Computed values

When the gas-phase reaction GaH2(OH) → GaH + H2O is calculated with transition-state theory on CCSD(T)//PBE0-D3(BJ) (remark: not checked against measurements), the common logarithm of the unimolecular rate coefficient in the high-pressure limit (s⁻¹), 200 °C is -13.4, the common logarithm of the unimolecular rate coefficient in the high-pressure limit (s⁻¹), 300 °C is -8.6 and the common logarithm of the unimolecular rate coefficient in the high-pressure limit (s⁻¹), 400 °C is -5.3.
We ran transition-state theory on ωB97M(2)//PBE0-D3(BJ) on the gas-phase reaction Zr(nBu)Cl3 → ZrHCl3 + C4H8 (C4H8: 1-butene) (remark: not checked against measurements; the saddle lies below the separated products) and found that its common logarithm of the unimolecular rate coefficient in the high-pressure limit (s⁻¹), 200 °C is 0.2, its common logarithm of the unimolecular rate coefficient in the high-pressure limit (s⁻¹), 300 °C is 2.5 and its common logarithm of the unimolecular rate coefficient in the high-pressure limit (s⁻¹), 400 °C is 4.0.